formula	system	method	remark	result
H interstitial near the SiO2/4H-SiC(1-100) interface	2.0 Å into the 4H-SiC from interface 1, bonded to 1 C + 1 Si at charge +1, bonded to 1 C at charge -1	HSE06	one site in one model; a metastable level; this method missed its lab check	transition level above valence band of amorphous SiO2 (0/-1) 3.70 eV; transition level below conduction band of amorphous SiO2 (0/-1) 3.77 eV
Si monovacancy near the SiO2/Si(001) interface (model 3)	d = 2.0 Å into Si from interface 2, 4 bonded Si neighbours	HSE06	one site in one model; one charge is only metastable; the defect moves or rebonds away from this site; includes a wider rearrangement of the stack; not converged with the cell's size; this method missed its lab check	transition level above valence band of amorphous SiO2 (0/-1) 5.66 eV; transition level below conduction band of amorphous SiO2 (0/-1) 1.81 eV; transition level above valence band of Si (0/-2) 1.48 eV; transition level below conduction band of Si (0/-2) -0.35 eV; transition level above valence band of amorphous SiO2 (0/-2) 5.63 eV; transition level below conduction band of amorphous SiO2 (0/-2) 1.84 eV
interstitial H near the a-SiO2/a-InGaZnO4 interface (model 2)	within amorphous SiO2, 4.0 Å off interface 2, attached to 1 O in charge state q = +1, to 1 Si in charge state q = -1	HSE06	one site in one model; one charge is only metastable; its depth differs with its charge; this method missed its lab check	transition level above valence band of amorphous SiO2 (+1/-1) 5.03 eV; transition level below conduction band of amorphous SiO2 (+1/-1) 2.44 eV
oxygen vacancy (V_O) close to the interface between amorphous Al2O3 and amorphous SiO2	4.7 Å from interface 1 in a-SiO2, coordinated by 2 Si	HSE06	one site in one model; a metastable level; a lower state of another sort isn't counted; this method missed its lab check	transition level above valence band of amorphous SiO2 (+1/0) 1.27 eV; transition level below conduction band of amorphous SiO2 (+1/0) 6.21 eV
nitrogen vacancy (V_N) in the vicinity of the SiO2/GaN(1-100) interface	d = 1.8 Å from interface 2 into GaN, NN: 4 Ga	HSE06	one site in one model; one charge is only metastable; not converged with the cell's size; this method missed its lab check	transition level above valence band of amorphous SiO2 (-2/-3) 5.77 eV; transition level below conduction band of amorphous SiO2 (-2/-3) 1.70 eV
a regular Si-Si bond near the interface of SiO2 on Si0.75Ge0.25(001) strained to Si	1.6 Å into the Si0.75Ge0.25 from interface 1, at a site bonded to 1 O + 3 Si	HSE06	one site in one model; one charge is only metastable; this method missed its lab check	transition level above valence band of amorphous SiO2 (+2/0) 3.03 eV; transition level below conduction band of amorphous SiO2 (+2/0) 4.44 eV; transition level above valence band of Si0.75Ge0.25 (+1/0) -1.12 eV; transition level below conduction band of Si0.75Ge0.25 (+1/0) 2.04 eV; transition level above valence band of amorphous SiO2 (+1/0) 2.62 eV; transition level below conduction band of amorphous SiO2 (+1/0) 4.85 eV
O vacancy near the interface of monoclinic HfO2(001) on amorphous SiO2	interface 1 + 5.9 Å into m-HfO2, 3 hafnium neighbours	HSE06	one site in one model; this method missed its lab check	transition level above valence band of amorphous SiO2 (+1/0) 4.61 eV; transition level below conduction band of amorphous SiO2 (+1/0) 2.86 eV; transition level above valence band of monoclinic HfO2 (0/-1) 5.43 eV; transition level below conduction band of monoclinic HfO2 (0/-1) 0.26 eV; transition level above valence band of amorphous SiO2 (0/-1) 5.99 eV; transition level below conduction band of amorphous SiO2 (0/-1) 1.48 eV
O vacancy near the interface of monoclinic ZrO2(001) on amorphous SiO2	a-SiO2 side, 0.6 Å from interface 1, local coordination 1 Si + 1 Zr	HSE06	one site in one model; this method missed its lab check	transition level above valence band of amorphous SiO2 (0/-1) 5.53 eV; transition level below conduction band of amorphous SiO2 (0/-1) 1.94 eV